DFT results

one Na atom on suspended single-layer 1H-NbS$_{2}$ with two vertically aligned S vacancies, one per face
functional: r2SCAN+rVV10 on rev-vdW-DF2 geometries
remark: this method missed its lab check; noisy, as this method makes the sheet falsely magnetic; a lower state that displaces an atom of the sheet isn't counted
binding strength at the deepest site, measured from the isolated atom (positive if bound): 2.95 eV
relative energy of the deepest site (zero: adatom on pristine sheet): 0.28 eV

single Cu atom on freestanding monolayer 1H-MoS$_{2}$ with one Mo and three adjacent S atoms removed from the upper face
functional: r2SCAN+rVV10
remark: this method missed its lab check
binding strength at the deepest site, measured from the isolated atom (positive if bound): 4.25 eV
ΔE at the most stable site vs. bulk Cu: -0.12 eV
relative energy of the deepest site (zero: adatom on pristine sheet): -2.47 eV

single strontium adatom on suspended monolayer MoS$_{2}$ (1H polytype) without defects
functional: HSE06+rVV10 on r2SCAN+rVV10 geometries
remark: the same calculation in r2SCAN+rVV10 missed its lab check
binding strength at the deepest site, measured from the isolated atom (positive if bound): 1.64 eV
saddle-point energy for permeation relative to the free atom: 6.81 eV

one Ru atom on defective free-standing monolayer 1H-MoS$_{2}$ (a single V_S in the upper face) under 2% biaxial tension
functional: RPBE on r2SCAN+rVV10 geometries
remark: the same calculation in r2SCAN+rVV10 missed its lab check
binding strength at the deepest site, measured from the isolated atom (positive if bound): 4.10 eV
saddle-point energy for permeation relative to the free atom: -0.95 eV
relative energy of the deepest site (zero: adatom on pristine sheet): -1.74 eV
saddle-point energy for permeation through the sheet, relative to an adatom on the pristine sheet: 1.41 eV

one Cu atom on suspended single-layer 1H-MoSe$_{2}$ with two vertically aligned Se vacancies, one per face
functional: rev-vdW-DF2 on r2SCAN+rVV10 geometries
remark: the same calculation in r2SCAN+rVV10 missed its lab check
binding strength at the deepest site, measured from the isolated atom (positive if bound): 2.67 eV
saddle-point energy for permeation relative to the free atom: -0.59 eV
relative energy of the deepest site (zero: adatom on pristine sheet): -1.44 eV
saddle-point energy for permeation through the sheet, relative to an adatom on the pristine sheet: 0.63 eV

one gallium atom on an unsupported 1T-phase HfS$_{2}$ monolayer with one sulfur vacancy on the upper side
functional: r2SCAN+rVV10
remark: this method missed its lab check
binding strength at the deepest site, measured from the isolated atom (positive if bound): 2.43 eV
saddle-point energy for permeation relative to the free atom: 0.16 eV
ΔE at the most stable site vs. bulk Ga: 0.60 eV
E$_{f}$ of the penetration transition state (μ_Ga = bulk Ga): 3.19 eV
relative energy of the deepest site (zero: adatom on pristine sheet): -0.22 eV
saddle-point energy for permeation through the sheet, relative to an adatom on the pristine sheet: 2.37 eV

single Ru atom on freestanding graphene with a divacancy whose 4 edge carbons each bind a single H
functional: r2SCAN+rVV10
remark: this method missed its lab check; a lower state that displaces an atom of the sheet isn't counted
binding strength at the deepest site, measured from the isolated atom (positive if bound): 3.32 eV
ΔE at the most stable site vs. bulk Ru: 3.35 eV
relative energy of the deepest site (zero: adatom on pristine sheet): -1.89 eV

one Ir adatom on freestanding perfect 1H-MoS$_{2}$ monolayer with the in-plane lattice expanded by 4% biaxially
functional: rev-vdW-DF2 on r2SCAN+rVV10 geometries
remark: the same calculation in r2SCAN+rVV10 missed its lab check
binding strength at the deepest site, measured from the isolated atom (positive if bound): 4.06 eV
saddle-point energy for permeation relative to the free atom: -2.73 eV